{"formula": "RhIrO4", "sg": "Pmn2_1", "xc": "PBEsol", "energy of formation [eV per atom]": -0.93}
{"formula": "Ca3La", "sg": "Pm-3m", "xc": "PBE+D3(BJ)", "remark": "doubtful: it includes the strain energy of another functional's geometry", "energy of formation [eV per atom]": 0.12}
{"formula": "Ta2O5 (tantalum pentoxide)", "sg": "Cmmm", "observed": "Ta2O5 (phase not stated): formation enthalpy = -2090 kJ/mol (298 K)", "xc": "vdW-DF-cx", "energy of formation [eV per atom]": -2.98}
{"formula": "GeBi2Se2Te2", "sg": "R3m", "case": "2D form, number of layers: 1", "xc": "rev-vdW-DF2", "energy of formation [eV per atom]": -0.21}
{"formula": "MgInPO5", "sg": "P21/c", "xc": "MACE-MPA-0 (machine-learned potential)", "energy of formation [eV per atom]": -2.36}
{"formula": "Ru2Rh", "sg": "C2/c", "xc": "PET-MAD-S 1.6 (machine-learned potential)", "energy of formation [eV per atom]": 0.01}
{"formula": "HfSeTe", "sg": "P3m1", "xc": "r2SCAN+D3(BJ)", "energy of formation [eV per atom]": -1.27}
{"formula": "YPbPS", "sg": "P4/mmm", "xc": "PBEsol", "energy of formation [eV per atom]": -1.08}